| Formula | Method | E − E_initial [eV] |
|---|---|---|
| GaN: GaN with 1 O added, and 1 Ga and 1 N removed, in charge state −1, structure f26061 | PBEsol | 3.18 |